Simulation summary

Compound; System; Method; Remark; Enthalpy relative to the separated reactants at 298 K [kJ mol⁻¹]
the reactant complex of the gas-phase insertion BCl3 + SiHCl → BCl2SiHCl2; singlet; r²SCAN-D4//ωB97X-D3(BJ); not checked against measurements; -76.2
reactant complex of the gas-phase protolysis TaH3Cp2 + CH3CH2OH → TaH2(CH3CH2O)Cp2 + H2; singlet; ωB97M-V//ωB97X-D3(BJ); not checked against measurements; -27.5
the reactant complex of the gas-phase ligand exchange SiBr2(CH3)2 + Al(CH3)3 → SiBr(CH3)3 + Al(CH3)2Br; singlet; ωB97M-V//ωB97X-D3(BJ); not checked against measurements; -31.3
the reactant complex of the gas-phase protolysis Sc(OH)2Br + H2O → Sc(OH)3 + HBr; singlet; r²SCAN-D4//ωB97X-D3(BJ); not checked against measurements; -101.8
the reactant complex of the gas-phase protolysis Hf(NH2)I3 + NH3 → Hf(NH2)2I2 + HI; singlet; PBE0-D3(BJ)//ωB97X-D3(BJ); not checked against measurements; -88.6
pre-reaction complex of the gas-phase protolysis Ti(CH₃)Cl₃ + N₂H₄ → Ti(NH₂NH)(CH₃)Cl₂ + HCl; singlet; r²SCAN-D4//ωB97X-D3(BJ); not checked against measurements; -72.0
reactant complex of the gas-phase oxidative addition Rh(hfac)(CO) + HCl → RhH(hfac)Cl(CO); "singlet; hfac: hexafluoroacetylacetonate"; r²SCAN-D4//ωB97X-D3(BJ); not checked against measurements; -94.7
the reactant complex of the gas-phase ligand exchange Rh(acac)(cod) + Al(CH3)2Cl → Rh(cod)Cl + Al(acac)(CH3)2; "singlet; acac: acetylacetonate, cod: 1,5-cyclooctadiene"; r²SCAN-D4//ωB97X-D3(BJ); not checked against measurements; -90.1
an intermediate of the gas-phase ligand exchange Rh(C2H4)2(acac) + SiH3N(CH3)2 → Rh(N(CH3)2)(C2H4)2 + SiH3OC(CH3)(CHC(CH3)(O)); "singlet, with both the old and the new bonds; acac: acetylacetonate"; ωB97M-V//ωB97X-D3(BJ); not checked against measurements; 27.6
reactant complex of the gas-phase ligand exchange SiH3N(CH3)2 + Ga(CH3)3 → SiH2(CH3)(N(CH3)2) + GaH(CH3)2; singlet; r²SCAN-D4//ωB97X-D3(BJ); not checked against measurements; -68.8
reactant complex of the gas-phase abstraction Rh(MeCp)(chd) + CH3 → Rh(cyclo[CH2CHCHCHCHCH])(MeCp) + CH4; "doublet; chd: 1,3-cyclohexadiene"; ωB97M-V//ωB97X-D3(BJ); not checked against measurements; -36.8
reactant complex of the gas-phase abstraction Al(CH3CH(CH3)O)(CH3)2 + NH2 → Al(CH3C(CH3)O)(CH3)2 + NH3; doublet; ωB97M-V//ωB97X-D3(BJ); not checked against measurements; -119.5
an intermediate of the gas-phase reaction Hf(CH3O)(MeCp)2(CH3) + SiH(NH2)3 → HfH(MeCp)2(CH3) + Si(NH2)3(OCH3); "singlet, with both the old and the new bonds; second reactant: a molecular model of a hydride on nitride; surface modeled: silicon nitride"; PBE0-D3(BJ)//ωB97X-D3(BJ); not checked against measurements; 6.3
pre-reaction complex of the gas-phase protolysis Ti(NH₂)₂Cl₂ + NH₃ → Ti(NH₂)₃Cl + HCl; singlet; PBE0-D3(BJ)//ωB97X-D3(BJ); not checked against measurements; -57.1
pre-reaction complex of the gas-phase protolysis RuCl₄ + N₂H₄ → Ru(NH₂NH)Cl₃ + HCl; singlet; ωB97M-V//ωB97X-D3(BJ); "not checked against measurements; a ground state's spin is unsure"; -125.7
product complex of the gas-phase silylation Ru(Me-amd)2(CO)2 + SiH2Cl2 → Ru(Me-amd)(SiHCl2)(CO)2 + HMe-amd; "singlet; HMe-amd: N,N'-dimethylacetamidine, Me-amd: N,N'-dimethylacetamidinate"; PBE0-D3(BJ)//ωB97X-D3(BJ); not checked against measurements; -146.4
pre-reactive complex in the gas-phase reaction of IrCl(CO)₃ with (CH₃)₂NNH₂ forming Ir(CH₃N(CH₃)NH)(CO)₃ and HCl; singlet; r²SCAN-D4//ωB97X-D3(BJ); not checked against measurements; -47.1
intermediate of the gas-phase ligand exchange NiCp(NO) + Al(CH3)3 → Ni(CH3)(NO) + Al(CH3)2Cp; singlet, with both the old and the new bonds; PW6B95-D3(BJ)//ωB97X-D3(BJ); "not checked against measurements; spin-contaminated"; 3.3
product-complex minimum on the gas-phase potential energy surface for the protolysis WOCl₃F + HCl → WOCl₄ + HF; singlet; PBE0-D3(BJ)//ωB97X-D3(BJ); not checked against measurements; -7.5
pre-reaction complex of the gas-phase oxidative addition Mo(C₆H₆)(CO)₂ + CH₃OH → MoH(C₆H₆)(CH₃O)(CO)₂; singlet; PW6B95-D3(BJ)//ωB97X-D3(BJ); not checked against measurements; -82.1
an intermediate of the gas-phase reaction Ti(N(CH3)2)4 + Si(NH2)4 → Ti(N(CH3)2)3(NH2) + Si(NH2)3(N(CH3)2); "singlet, with both the old and the new bonds; second reactant: a molecular model of an amino group; surface modeled: silicon nitride"; PW6B95-D3(BJ)//ωB97X-D3(BJ); not checked against measurements; -26.5
the reactant complex of the gas-phase abstraction CoH(PF3)4 + H → Co(PF3)4 + H2; doublet; PW6B95-D3(BJ)//ωB97X-D3(BJ) (ωB97X-V for some structures); not checked against measurements; -85.1
product complex of the gas-phase ligand exchange Cu(P(CH3)3)(acac) + Al(CH3)3 → Cu(P(CH3)3)(CH3) + Al(acac)(CH3)2; "singlet; acac: acetylacetonate"; ωB97M-V//ωB97X-D3(BJ); not checked against measurements; -148.6
product complex of the gas-phase ligand exchange Ni(CH2CHCH2)Cp + Al(N(CH3)2)3 → Ni(N(CH3)2)Cp + Al(CH2CHCH2)(N(CH3)2)2; singlet; r²SCAN-D4//ωB97X-D3(BJ); not checked against measurements; -80.4
product complex of the gas-phase ligand exchange Cu(acac)2 + Al(CH3)3 → Cu(acac)(CH3) + Al(acac)(CH3)2; "doublet; acac: acetylacetonate"; PW6B95-D3(BJ)//ωB97X-D3(BJ); not checked against measurements; -146.0
product complex (PC) for the ligand exchange AlHCl₂(g) + SiH₄(g) → AlH₂Cl(g) + SiH₃Cl(g); singlet; ωB97M-V//ωB97X-D3(BJ); not checked against measurements; 33.3
product complex of the gas-phase ligand exchange Co(acac)2 + AlH(CH3)2 → CoH(acac) + Al(acac)(CH3)2; "quartet; acac: acetylacetonate"; PBE0-D3(BJ)//ωB97X-D3(BJ); not checked against measurements; -131.4
pre-reactive complex in the gas-phase reaction of RuCl₄ with (CH₃)₂NNH₂ forming Ru(CH₃N(CH₃)NH)Cl₃ and HCl; singlet; ωB97M-V//ωB97X-D3(BJ); "not checked against measurements; a ground state's spin is unsure"; -116.7
pre-reaction complex of the gas-phase protolysis RuO(OH)₂F₂ + H₂O → RuO(OH)₃F + HF; singlet; PW6B95-D3(BJ)//ωB97X-D3(BJ); not checked against measurements; -28.6
pre-reaction complex of the gas-phase protolysis TaBr₅ + PH₃ → Ta(PH₂)Br₄ + HBr; singlet; ωB97M-V//ωB97X-D3(BJ); not checked against measurements; -65.8
pre-reaction complex of the gas-phase protolysis Ti(OH)₂I₂ + H₂O → Ti(OH)₃I + HI; singlet; r²SCAN-D4//ωB97X-D3(BJ); not checked against measurements; -42.4
reactant complex of the gas-phase oxidative addition Rh(Me-amd)(CO) + HI → RhH(Me-amd)I(CO); "singlet; Me-amd: N,N'-dimethylacetamidinate"; r²SCAN-D4//ωB97X-D3(BJ); not checked against measurements; -95.3